Calculated properties

formula  symmetry  theory  mixing enthalpy with respect to P21 HfTiO4 and P21 ZrTiO4 [meV per atom]
triclinic ordered Hf0.25Zr0.25Ti0.5O2  P1  MACE-MPA-0+D3(BJ) (machine-learned potential)  0.923